binary-encounter-Bethe (BEB) theory on G0W0 levels//ωB97X-D3(BJ) run on gaseous PF5, name: phosphorus pentafluoride (remark: not checked against measurements) finished: electron-impact total ionization cross section (TICS) at 500 eV = 4.94 Å², electron-impact total ionization cross section (TICS) at 1000 eV = 3.17 Å²
r2SCAN+rVV10 run on OH-functionalized Si(100)-(2×1) with one OH/H pair on each dimer, identically oriented throughout the row, reaction O-H* + O-Sn(NMe2)3* → (O)2Sn(NMe2)2* + HNMe2 (later ligand exchange; following O-H* + Sn(NMe2)4 → O-Sn(NMe2)3* + HNMe2; the grafted Sn is bonded to one O of the surface), cell area 1.18 nm² (remark: may be largely strain) finished: final-state Sn–O bond length (new bond) = 1.99 Å
r²SCAN run on zinc telluride (ZnTe), P_Te–Va_Te center, charge +1, Cs symmetry, atom: the defect's P, with 4 Zn as neighbours finished: largest wavenumber from the one-atom partial Hessian (rest of the lattice frozen) = 341 1/cm, Einstein wavenumber along the intermediate principal axis (all other atoms fixed) = 319 1/cm, Einstein wavenumber along the softest principal axis (all other atoms fixed) = 281 1/cm
r²SCAN run on monoclinic HfO₂, Si_Hf–W_Hf center, M_tot = 2 μ_B at q = -2, M_tot = 1 μ_B at q = -3, metastable state at q = -2 (remark: the pair isn't bound at some charges; one charge would lose its carrier to a band) finished: configuration coordinate displacement ΔQ for the -2/-3 transition = 1.92 amu^½ Å, maximum atomic displacement between charge states -2 and -3 = 0.17 Å